Simulation summary

## gaseous Ir(CH3NC(CH3)NCH2)(CO)2
ωB97X-D3(BJ) results
permanent electric dipole moment (μ): 4.32 D

## gaseous TaF2I3
ωB97X-D3(BJ) results
permanent electric dipole moment (μ): 0.02 D

## gaseous In(OH)F2
ωB97X-D3(BJ) results
permanent electric dipole moment (μ): 2.15 D

## gaseous Nb(NH2)2Cl3
ωB97X-D3(BJ) results
permanent electric dipole moment (μ): 3.88 D

## gaseous Hf(C9H16NO2)2(NEt2)2 (C9H16NO2 has SMILES COCCCN=C(C)C=C(C)[O-]), from the crystal with space group C2/c, 2 formula units per primitive cell, hypothetical packing copied from the Zr analogue
rev-vdW-DF2 results
net dipole moment: 3.54 D
mean bond length ⟨d(Hf–O)⟩: 2.069 angstrom
mean bond length ⟨d(Hf–N)⟩: 2.215 angstrom

## gaseous NbH(BH2NC(CH3)3)(N(CH3)2)3
ωB97X-D3(BJ) results
remark: a species has a lower, rearranged form
permanent electric dipole moment (μ): 2.19 D

## gaseous TaH(CH3O)2Cp2
ωB97X-D3(BJ) results
permanent electric dipole moment (μ): 2.81 D

## gaseous Ir(C2H4)(C2H5)(acac)I, acac: acetylacetonate
ωB97X-D3(BJ) results
permanent electric dipole moment (μ): 6.39 D